{"compound": "α-cristobalite SiO2(101) with 4.9 single silanols per nm²", "system": "reaction O-SiH3* + H2Se → O-SiH2(SeH)* + H2 (co-reactant's ligand exchange; following O-H* + SiH3(NiPr2) → O-SiH3* + HNiPr2; the grafted Si is bonded to one O of the surface), 1.63 nm² cell", "method": "HSE06-D3(BJ)//r2SCAN+rVV10 with a ωB97M-V cluster correction", "remark": "r2SCAN+rVV10 missed its lab check on barriers", "energy barrier relative to the adsorbed reactants [eV]": 1.90, "ETS relative to the separated reactants [eV]": 1.44, "reverse energy barrier from the product state before desorption [eV]": 2.26}